formula, system, method, remark, result
amorphous ternary oxide containing indium and zinc in a mole ratio of 1 to 3, "O atom (bonded to 4 Zn; 2.97 Å from the defect) at an O vacancy (charge +2; the missing O was bonded to 1 In and 3 Zn; nearest metals Zn at 2.2 Å, Zn at 2.4 Å, Zn at 2.4 Å, In at 2.6 Å and Zn at 3.1 Å)", HSE06 on r²SCAN geometries, "such values missed their lab check; a learned potential made the glass; the sign means little, as η is near 1", ¹⁷O quadrupolar coupling constant C_Q -1.42 MHz
"amorphous multicomponent oxide with In, Ga and Zn cations in a mole ratio of 1:4:1", "O atom (bonded to 1 In and 2 Ga; 3.87 Å from the defect) at an O vacancy (charge +2; the missing O was bonded to 3 Ga; nearest metals Ga at 2.4 Å, Ga at 2.7 Å, Ga at 2.9 Å, Ga at 3.3 Å and Ga at 3.5 Å)", LAK on r²SCAN geometries, such values missed their lab check; a learned potential made the glass, ¹⁷O quadrupolar coupling constant C_Q 2.84 MHz
Ga₂O₃ in the amorphous phase, "O atom (bonded to 3 Ga; 3.61 Å from the defect) at interstitial H (charge -1; as a hydroxyl; nearest metals Ga at 2.4 Å, Ga at 2.5 Å, Ga at 2.7 Å, Ga at 3.3 Å and Ga at 3.3 Å)", HSE06 on r²SCAN geometries, such values missed their lab check; a learned potential made the glass; metals trap two of the electrons; includes a lasting rearrangement of the glass, ¹⁷O quadrupolar coupling constant C_Q 5.57 MHz
amorphous ternary oxide containing gallium and zinc in a mole ratio of 1 to 5, "O atom (bonded to 5 Zn; 2.00 Å from the defect) at an O vacancy (charge +2; the missing O was bonded to 4 Zn; nearest metals Zn at 1.9 Å, Zn at 2.0 Å, Zn at 2.3 Å, Zn at 2.4 Å and Ga at 2.9 Å)", r²SCAN, "such values missed their lab check; a learned potential made the glass; the sign means little, as η is near 1", ¹⁷O quadrupolar coupling constant C_Q 1.64 MHz; asymmetry parameter η of the electric field gradient tensor 0.94
amorphous ternary oxide containing indium and gallium in a mole ratio of 1 to 5, "O atom (bonded to 3 Ga; to 4 Ga without the defect; 2.95 Å from the defect) at an O vacancy (charge 0; the missing O was bonded to 3 Ga; nearest metals Ga at 1.5 Å, Ga at 1.8 Å, Ga at 2.4 Å, Ga at 2.9 Å and In at 3.6 Å)", LAK on r²SCAN geometries, such values missed their lab check; a learned potential made the glass, ¹⁷O quadrupolar coupling constant C_Q -3.23 MHz
"amorphous multicomponent oxide with In, Ga and Zn cations in a mole ratio of 2:3:1", "O atom (bonded to 3 Ga; 3.51 Å from the defect) at interstitial H (charge +1; as a hydroxyl; nearest metals Ga at 2.3 Å, In at 2.6 Å, In at 2.7 Å, In at 2.9 Å and In at 2.9 Å)", r²SCAN, such values missed their lab check; a learned potential made the glass, ¹⁷O quadrupolar coupling constant C_Q 5.97 MHz; asymmetry parameter η of the electric field gradient tensor 0.32
"amorphous multicomponent oxide with In, Ga and Zn cations in a mole ratio of 2:1:2", "O atom (bonded to 2 In and 2 Zn at 1.95 to 2.21 Å), defect-free, quenched sample 6", r²SCAN, such values missed their lab check; a learned potential made the glass, ¹⁷O quadrupolar coupling constant C_Q 1.38 MHz; asymmetry parameter η of the electric field gradient tensor 0.61
amorphous In-Ga-Zn oxide (In:Ga:Zn = 3:2:1), "O atom (bonded to 2 In and 2 Ga; to 2 In and 1 Ga without the defect; 3.13 Å from the defect) at an O vacancy holding one H (charge -1; as H on metal; the missing O was bonded to 2 In, 1 Ga and 1 Zn; nearest metals Zn at 1.8 Å, Ga at 2.0 Å, In at 2.2 Å, In at 2.6 Å and In at 3.3 Å)", r²SCAN, "such values missed their lab check; a learned potential made the glass; it may ionize in a larger cell; metals trap two of the electrons, and in HSE06 such forms are almost never as stable as charge +1; includes a lasting rearrangement of the glass", ¹⁷O quadrupolar coupling constant C_Q 1.55 MHz; asymmetry parameter η of the electric field gradient tensor 0.84
"amorphous multicomponent oxide with In, Ga and Zn cations in a mole ratio of 1:2:1", "O atom (bonded to 1 In and 2 Ga; 3.58 Å from the defect) at interstitial H (charge -1; as H on metal; nearest metals Ga at 1.6 Å, Ga at 2.7 Å, Zn at 2.7 Å, Zn at 3.0 Å and Zn at 3.3 Å)", LAK on r²SCAN geometries, such values missed their lab check; a learned potential made the glass; usually not the lowest form at this charge, ¹⁷O quadrupolar coupling constant C_Q 4.65 MHz
amorphous ternary oxide containing indium and gallium in a mole ratio of 3 to 1, "O atom (bonded to 2 In and 1 Ga; 3.26 Å from the defect) (the lower in coupling of 2 such) at two interstitial H from a split H2 (charge 0; as one H on metal and a hydroxyl; the metals nearest to either H are In at 1.9 Å, In at 2.4 Å, Ga at 2.4 Å, In at 2.5 Å and In at 2.9 Å)", r²SCAN, such values missed their lab check; a learned potential made the glass, ¹⁷O quadrupolar coupling constant C_Q 3.96 MHz; asymmetry parameter η of the electric field gradient tensor 0.83
amorphous ternary oxide containing indium and zinc in a mole ratio of 1 to 5, "O atom (bonded to 4 Zn at 1.88 to 2.13 Å), defect-free, quenched sample 4", r²SCAN, such values missed their lab check; a learned potential made the glass, ¹⁷O quadrupolar coupling constant C_Q 3.60 MHz; asymmetry parameter η of the electric field gradient tensor 0.52
amorphous Ga-Zn oxide (Ga:Zn = 1:2), "O atom (bonded to 1 Ga and 2 Zn; 2.79 Å from the defect) at an O vacancy holding one H (charge +1; as H on metal; the missing O was bonded to 1 Ga and 2 Zn; nearest metals Ga at 1.8 Å, Zn at 1.9 Å, Zn at 2.6 Å, Zn at 3.4 Å and Ga at 3.4 Å)", HSE06 on r²SCAN geometries, "such values missed their lab check; a learned potential made the glass; the sign means little, as η is near 1", ¹⁷O quadrupolar coupling constant C_Q 2.68 MHz
amorphous ternary oxide containing indium and zinc in a mole ratio of 5 to 1, "O atom (bonded to 3 In; 3.69 Å from the defect) at interstitial H (charge -1; as a hydroxyl; nearest metals In at 2.6 Å, In at 2.8 Å, In at 2.8 Å, In at 2.8 Å and In at 2.8 Å)", r²SCAN, "such values missed their lab check; a learned potential made the glass; it may ionize in a larger cell; metals trap two of the electrons, and in HSE06 such forms are almost never as stable as charge +1; includes a lasting rearrangement of the glass; the sign means little, as η is near 1", ¹⁷O quadrupolar coupling constant C_Q 3.96 MHz; asymmetry parameter η of the electric field gradient tensor 0.92
amorphous ternary oxide containing indium and zinc in a mole ratio of 1 to 2, "O atom (bonded to 2 In and 2 Zn at 2.04 to 2.13 Å), defect-free, quenched sample 6", r²SCAN, "such values missed their lab check; a learned potential made the glass; the sign means little, as η is near 1", ¹⁷O quadrupolar coupling constant C_Q -2.04 MHz; asymmetry parameter η of the electric field gradient tensor 0.96
amorphous In-Zn oxide (In:Zn = 1:1), "O atom (bonded to 2 In and 2 Zn; 3.95 Å from the defect) at an O vacancy (charge +2; the missing O was bonded to 3 In and 1 Zn; nearest metals In at 2.0 Å, Zn at 2.2 Å, In at 2.4 Å, In at 2.5 Å and In at 3.5 Å)", r²SCAN, such values missed their lab check; a learned potential made the glass, ¹⁷O quadrupolar coupling constant C_Q 3.40 MHz; asymmetry parameter η of the electric field gradient tensor 0.74
amorphous ternary oxide containing gallium and zinc in a mole ratio of 2 to 1, "O atom (bonded to 3 Ga; 3.38 Å from the defect) at an O vacancy holding one H (charge +1; as H on metal; the missing O was bonded to 2 Ga and 1 Zn; nearest metals Ga at 1.7 Å, Zn at 1.8 Å, Ga at 3.0 Å, Zn at 3.3 Å and Ga at 3.5 Å)", r²SCAN, such values missed their lab check; a learned potential made the glass, ¹⁷O quadrupolar coupling constant C_Q 5.97 MHz; asymmetry parameter η of the electric field gradient tensor 0.45
"amorphous multicomponent oxide with In, Ga and Zn cations in a mole ratio of 1:3:6", "O atom (bonded to 2 Ga and 1 Zn; 2.94 Å from the defect) at an O vacancy (charge +2; the missing O was bonded to 1 Ga and 3 Zn; nearest metals Zn at 2.0 Å, Zn at 2.1 Å, Zn at 2.1 Å, Ga at 2.5 Å and Zn at 3.2 Å)", LAK on r²SCAN geometries, such values missed their lab check; a learned potential made the glass, ¹⁷O quadrupolar coupling constant C_Q 6.22 MHz
amorphous InGaZnO₄ generated with a cooling rate of 3 K/ps, "O atom (bonded to 2 In, 1 Ga and 1 Zn; 3.78 Å from the defect) at an O vacancy (charge +2; the missing O was bonded to 2 In and 2 Zn; nearest metals Zn at 2.1 Å, In at 2.2 Å, In at 2.3 Å, Zn at 2.5 Å and Ga at 2.7 Å)", HSE06 on r²SCAN geometries, such values missed their lab check; a learned potential made the glass; includes a lasting rearrangement of the glass, ¹⁷O quadrupolar coupling constant C_Q 2.29 MHz
amorphous ternary oxide containing indium and gallium in a mole ratio of 1 to 2, "O atom (bonded to 2 In and 2 Ga at 1.87 to 2.51 Å), defect-free, quenched sample 5", r²SCAN, such values missed their lab check; a learned potential made the glass, ¹⁷O quadrupolar coupling constant C_Q 4.55 MHz; asymmetry parameter η of the electric field gradient tensor 0.43
amorphous Ga-Zn oxide (Ga:Zn = 5:1), "O atom (bonded to 3 Ga; 2.79 Å from the defect) at an O vacancy holding two H (charge +2; as one H on metal and a hydroxyl; the missing O was bonded to 3 Ga; nearest metals Ga at 1.8 Å, Ga at 2.0 Å, Ga at 2.2 Å, Ga at 3.1 Å and Zn at 3.6 Å)", LAK on r²SCAN geometries, such values missed their lab check; a learned potential made the glass, ¹⁷O quadrupolar coupling constant C_Q 3.98 MHz
amorphous ternary oxide containing gallium and zinc in a mole ratio of 1 to 1, "O atom (bonded to 1 Ga and 2 Zn at 1.82 to 1.93 Å), defect-free, quenched sample 5", HSE06 on r²SCAN geometries, "such values missed their lab check; a learned potential made the glass; the sign means little, as η is near 1", ¹⁷O quadrupolar coupling constant C_Q -4.03 MHz
"amorphous multicomponent oxide with In, Ga and Zn cations in a mole ratio of 2:1:1", "O atom (bonded to 1 In and 2 Ga; to 2 In and 2 Ga without the defect; 2.60 Å from the defect) at an O vacancy holding two H (charge +2; as one H on metal and a hydroxyl; the missing O was bonded to 1 In, 2 Ga and 1 Zn; nearest metals Ga at 1.7 Å, Zn at 2.0 Å, In at 2.2 Å, Ga at 2.9 Å and In at 3.8 Å)", HSE06 on r²SCAN geometries, such values missed their lab check; a learned potential made the glass, ¹⁷O quadrupolar coupling constant C_Q -4.50 MHz
"amorphous multicomponent oxide with In, Ga and Zn cations in a mole ratio of 1:1:4", "O atom (bonded to 1 In, 2 Ga and 1 Zn; to 1 In and 2 Ga without the defect; 3.04 Å from the defect) at interstitial H (charge -1; as H on metal; nearest metals Zn at 1.6 Å, Ga at 2.2 Å, Ga at 2.6 Å, Ga at 3.0 Å and Zn at 3.1 Å)", r²SCAN, such values missed their lab check; a learned potential made the glass; usually not the lowest form at this charge; includes a lasting rearrangement of the glass, ¹⁷O quadrupolar coupling constant C_Q 4.05 MHz; asymmetry parameter η of the electric field gradient tensor 0.30
"amorphous multicomponent oxide with In, Ga and Zn cations in a mole ratio of 10:1:1", "O atom (bonded to 2 In and 1 Zn; to 3 In and 1 Zn without the defect; 3.50 Å from the defect) at an O vacancy (charge +2; the missing O was bonded to 2 In and 2 Zn; nearest metals Zn at 2.2 Å, In at 2.3 Å, In at 2.5 Å, Zn at 2.5 Å and In at 3.4 Å)", HSE06 on r²SCAN geometries, such values missed their lab check; a learned potential made the glass, ¹⁷O quadrupolar coupling constant C_Q 4.32 MHz